Computed values

r²SCAN predicts that Dy₅Tl₃ intermetallic (No. 140) has an average Bader volume per Dy atom of 22.0 Å3 and an average Bader volume per Tl atom of 39.3 Å3.
r²SCAN predicts that copper(I) phosphate (Cu₃PO₄) (No. 121) has an average Bader volume per Cu atom of 12.8 Å3, an average Bader volume per P atom of 2.8 Å3 and an average Bader volume per O atom of 12.0 Å3.